Crystal & Space group & Case & Method & Remark & Result \\
\hline
the reaction tmm* → CH2C(CH)CH2* + H* on Hf/N-terminated HfN(100) & - & tmm: trimethylenemethane & RPBE//rev-vdW-DF2 & not checked against measurements & reaction energy (each species adsorbed separately) 0.84 eV \\
gaseous Zr(NHMe)(NMe2)3 & - & name: tris(dimethylamido)(methylamido)zirconium & binary-encounter-Bethe (BEB) theory on G0W0 levels//ωB97X-D3(BJ) & not checked against measurements & total electron-impact ionization cross section at 50 eV 36.4 Å²; total electron-impact ionization cross section at 70 eV 38.2 Å²; total electron-impact ionization cross section at 100 eV 37.0 Å²; total electron-impact ionization cross section at 200 eV 29.2 Å²; total electron-impact ionization cross section at 500 eV 17.0 Å²; total electron-impact ionization cross section at 1000 eV 10.3 Å² \\
SiHN(CH$_{3}$)$_{2}$* dissociation into N(CH$_{3}$)$_{2}$* and SiH* on the Co/Si-terminated CoSi$_{2}$(110) surface & - & - & r2SCAN+rVV10//rev-vdW-DF2 & not checked against measurements & reaction energy (each species adsorbed separately) -0.91 eV \\
amorphous In-Ga oxide (In:Ga = 2:1) & - & In atom (bonded to 6 O; 3.17 Å from the defect) at an O vacancy (charge +2; the missing O was bonded to 3 In and 1 Ga; nearest metals In at 2.3 Å, Ga at 2.4 Å, In at 2.5 Å, In at 3.2 Å and Ga at 3.5 Å) & r2SCAN & not checked against measurements; a learned potential made the glass; without the cell's charged background, about 0.2 eV higher per unit of positive charge; with the core hole its sign may differ & initial-state In 1s binding-energy shift (relative to its element's mean in the defect-free film) 0.13 eV; initial-state In 1s binding-energy shift (relative to the same atom without the defect) 0.21 eV \\
hydroxyl-covered anatase TiO$_{2}$(001) with a terminal OH density of 4.7 × 10¹⁴ cm⁻² & - & Ti atom (in C7H11NTi; bonded to N and 5 C, and to 2 O of the surface) of the adsorbed product of the step O-H* + O-Ti(C5H5)(NMe2)2* → (O)2Ti(C5H5)(NMe2)* + HNMe2 (earlier: TiCp(NMe2)3 binds at O-H and loses NMe2 as HNMe2), areal coverage of 0.78 per square nanometer & r2SCAN ΔSCF on r2SCAN+rVV10 geometries & not checked against measurements; the real surface's full reconstruction is left out; the product may have lower forms; less sure for a transition metal in a compound & core-level Ti 2p3/2 binding-energy shift (relative to Ti bonded to 3 N and 5 C in gaseous TiCp(NMe2)3) 1.19 eV; initial-state part of the Ti 2p3/2 shift (relative to Ti bonded to 3 N and 5 C in gaseous TiCp(NMe2)3) 1.89 eV; final-state (screening) part of the Ti 2p3/2 shift (relative to Ti bonded to 3 N and 5 C in gaseous TiCp(NMe2)3) -0.70 eV \\
aluminum (111) surface with a quarter of its top-layer atoms replaced by silver & - & - & PBEsol & the added element's arrangement is assumed & work function 4.10 eV \\
alpha-Al2O3 & R-3c & C on O's site next to Mg on Al's site, charge 0, C1 symmetry, local vibrational mode: the only one & RPBE at r2SCAN's lattice & its lab check passed, but had no case like this & harmonic wavenumber 930 cm-1 \\
OH-terminated α-cristobalite SiO$_{2}$(101) with 4.9 single Si-OH groups per nm² & - & band of the Ge-O stretch of OH bonded to Ge (mixed with the motion of the slab's own bonds; the lower in wavenumber of 2 such; one mode per cell) at the reacting site after the step Ge-O-H* + Hf(NMe2)4 → Ge-O-Hf(NMe2)3* + HNMe2 (earlier: GeCl4 binds at O-H and loses Cl as HCl, then H2O replaces the grafted group's Cl with OH, releasing HCl (three times)), lateral cell size 1.6 nm² & PBEsol & the product may have lower forms & mean length of the stretching bonds 1.771 Å \\
antiferrodistortive STO & - & Ag incorporated on the Ti sublattice, q = 0, S = 1/2, approximately C1 symmetry & HSE06 & this charge is never the stable one; some of the distortion may be the host's own & net spin on all the Ag atoms 0.37 electrons; net spin on all the O atoms 0.58 electrons; net spin on all the Sr atoms -0.01 electrons; net spin on all the Ti atoms 0.06 electrons \\
bare, unpassivated (111) Cu$_{2}$O & - & surface Cu atom (bonded to 2 H and O, and to Si of the adsorbate; 0.3 Å below the adsorbate-free surface's top heavy atom) beside reacted SiH2(NEt2)2 (split into C8H21N2Si (on Cu and O) and H (on Cu)), areal coverage of 0.81 per square nanometer & r2SCAN+rVV10 & another termination may be more stable; the surface is metastable, as it has a lower form; includes a rearrangement of the slab; other products may be lower & shortest bond length Cu-H 1.67 Å; longest bond length Cu-H 1.78 Å; bond length Cu-O 1.92 Å; bond length Cu-Si (to the adsorbate) 2.70 Å \\
layered hexagonal GaN co-doped with 8.33 cat% Ca and 8.33 cat% Si, held flat & - & pinned to the wurtzite polymorph's (0001) surface mesh, biaxial in-plane strain of +2%, cation disorder from a single Ga$_{40}$Ca$_{4}$Si$_{4}$N$_{48}$ SQS & r2SCAN+rVV10 & not checked against measurements & energy relative to the wurtzite film 447.4 meV per formula unit \\
(001)-oriented polar orthorhombic HfO$_{2}$ (space group Pca2_1) between short-circuited (110)-oriented tungsten electrodes & - & 8 cation planes thick, bcc W strained to fit the film, abrupt single-domain model, polarization counted from cubic fluorite, with 1/2 O removed for each outermost cation at its top interface, polarized away from the top interface, at the interface that the polarization points away from & r2SCAN+rVV10 & not checked against measurements & areal density of contacts from the film's O to the electrode's W 8.9 per nm²; shortest length of contacts from the film's O to the electrode's W 2.06 Å; mean length of contacts from the film's O to the electrode's W 2.16 Å; areal density of contacts from the film's Hf to the electrode's W 29.3 per nm²; shortest length of contacts from the film's Hf to the electrode's W 2.77 Å; mean length of contacts from the film's Hf to the electrode's W 3.39 Å \\
2H-MoTe2 (P63/mmc) with Ta on 12.5% of the Mo sites (1.6×10²¹ cm⁻³) & - & bulk layered crystal, periodic array of neutral dopants, at the undoped r2SCAN+rVV10 lattice, no spin-orbit coupling & LAK on r2SCAN+rVV10 geometries & not checked against measurements & magnetic moment per dopant 0.35 μB \\
a shorted capacitor of polar (Pca21) HfO2 (111) between Ru(0001) electrodes & - & 6 cation planes thick, hcp Ru strained to fit the film, abrupt single-domain model, polarization counted from cubic fluorite, with 1/2 O removed and 1/2 N added for each outermost cation at its top interface, polarized away from the top interface & r2SCAN+rVV10 & not checked against measurements & out-of-plane polarization in the film's middle as a share of the bulk's 108 % \\
one Ti atom on suspended single-layer 1T-ZrS$_{2}$ with a closest-spaced pair of V_S, one per face & - & - & HSE06+rVV10 on r2SCAN+rVV10 geometries & not checked against measurements; the empty opening is metastable; assumes that the spin changes freely & barrier to pass through the sheet from where it lands 1.28 eV \\
aqueous cleavage of the Si-N bond of Si(SiH3)2(NH2)-NHSiH3 (a cluster model of silicon-rich nitride) by water & - & associative mechanism, in pure water, 3 extra water molecules treated explicitly & ωB97M-V/C-PCM//B3LYP-D4 & this method missed its lab check; the change with temperature is unreliable; ωB97M-V's Si-N barriers are far below those from measured etch rates & log10 of the Eyring rate per bond in s⁻¹ (80 °C, in pure water) -1.1; log10 of the Eyring rate per bond in s⁻¹ (160 °C, in pure water) -0.2 \\